r²SCAN+rVV10 predicts that CuSbS₃ (R-3) (temp. 300 K) has a phonon frequency at 50% of cumulative κ_lat (grain size 100 nm) of 58 1/cm and a phonon frequency at 90% of cumulative κ_lat (grain size 100 nm) of 123 1/cm.
DFT (r2SCAN) predicts that NaCuO2 (C2/m) (at 300 K) has a phonon frequency at 50% of cumulative κ_lat (grain size 100 nm) of 144 1/cm and a phonon frequency at 90% of cumulative κ_lat (grain size 100 nm) of 294 1/cm.
DFT (r2SCAN) gives La2CrO2Se2 (P-1) (at 600 K) a phonon frequency at 50% of cumulative κ_lat (grain size 100 nm) of 65 1/cm and a phonon frequency at 90% of cumulative κ_lat (grain size 100 nm) of 379 1/cm.
DFT (r2SCAN) gives BiAlO₃ (Pcca) (temp. 600 K) a phonon frequency at 50% of cumulative κ_lat (grain size 100 nm) of 74 1/cm and a phonon frequency at 90% of cumulative κ_lat (grain size 100 nm) of 403 1/cm.